crystal, space group, functional, remark, result
HgCdMn2S3Se, "Pm, no. 6", PBEsol, not the ground state, Debye characteristic temperature from elastic data 199.0 K; hole effective mass (harmonic mean over directions) 0.485 m_e
Zr2Ta2CoIrSi4, C222, r²SCAN, doubtful, Debye characteristic temperature from elastic data 298.8 K